Simulation summary

rev-vdW-DF2 predicts that the band of the Si-O stretch of OH bonded to Si (mixed with the motion of the slab's own bonds; bend of OH bonded to Si; the higher in wavenumber of 2 such; 7 modes per cell) at the reacting site before the step Zr-O-H* + HfCl4 → Zr-O-HfCl3* + HCl (earlier: ZrCl4 binds at O-H and loses Cl as HCl, then H2O replaces the grafted group's Cl with OH, releasing HCl (three times)) on α-cristobalite SiO2(101) with 4.9 single silanols per nm² (1.6 nm² cell) (remark: not checked against measurements) has an infrared intensity per cell for polarization perpendicular to the surface of 470 km/mol.
r²SCAN+rVV10 gives the band of the antisymmetric Ru-O stretch of O bonded to three Ru and Ti (one mode per cell) at the reacting site after the step TiCl4 → TiCl3* + Cl* on Ru(0001), with a quarter layer of O in hcp hollows (2×2) (1.0 nm² cell) (remark: not checked against measurements; the product may have lower forms) an infrared intensity per cell for polarization perpendicular to the surface of 0.2 km/mol.